Compound  Space group  Functional  Net moment [μB per atom]
HfCrFeAl  F-43m, no. 216  r2SCAN meta-GGA  0.75
Cs2NpPu2Se6  C2/m, no. 12  r2SCAN+rVV10  1.18
PuPd6Au  P4/mmm, no. 123  r2SCAN meta-GGA  0.00
AgCu2O4  I4_1/a, no. 88  r2SCAN meta-GGA  0.00
Rb2Np3O8(TeO3)2  P-1, no. 2  r2SCAN+U  0.00
Mg2TcGa3  R-3m, no. 166  r2SCAN meta-GGA  0.05
NiIr2  I4/mmm, no. 139  r2SCAN meta-GGA  0.00
Mo8Cr  I4/mmm  r2SCAN meta-GGA  0.00
Li4Co3Sn3Sb2O16  Cm  r2SCAN+U  0.00
Yb3TlN  Pm-3m, no. 221  r2SCAN meta-GGA  0.32
CoB  Cmcm, no. 63  r2SCAN meta-GGA  0.00
Ba2Ca6Pt  Fm-3m, no. 225  r2SCAN meta-GGA  0.10
NaEuCr2O8  I-4, no. 82  r2SCAN meta-GGA  0.50
AcPuSe2  R-3m, no. 166  r2SCAN+rVV10  1.45
K2PaNpSe4  P2/m, no. 10  r2SCAN+rVV10  0.75
UMo13P9  P-6m2, no. 187  r2SCAN meta-GGA  0.08
Fe2ZnGa  P4/mmm, no. 123  r2SCAN meta-GGA  0.00
EuSbO2Cl  Cmcm  r2SCAN meta-GGA  1.40
LiAmSiO4  P2_1/c, no. 14  r2SCAN meta-GGA  0.00
LiMn3S6  C2/m, no. 12  r2SCAN meta-GGA  1.00
Tl2PuF6  P4_2/mnm, no. 136  r2SCAN meta-GGA  0.44
Ca2N2Se  P-1  r2SCAN meta-GGA  0.00
Zr3Co2Cu3  P-62m, no. 189  r2SCAN meta-GGA  0.00
Ce6RuBr10  P-1  r2SCAN+U  0.00
Ra2LaCu2CoO7  Pmmm  r2SCAN+U  0.00
Zr6MnFe  Amm2, no. 38  r2SCAN meta-GGA  0.42
K6TcAs4  P63mc  r2SCAN+rVV10  0.09
Ni2RhAu  P4/mmm, no. 123  r2SCAN meta-GGA  0.64
RbMnP2O7  P21/c  r2SCAN+U  0.00
K3Mg2PdF9  P-3m1  r2SCAN meta-GGA  0.00
Pt2CoGa  P4/mmm, no. 123  r2SCAN meta-GGA  0.00
MnGeO2Br  P2_1/m, no. 11  r2SCAN+U+rVV10  0.00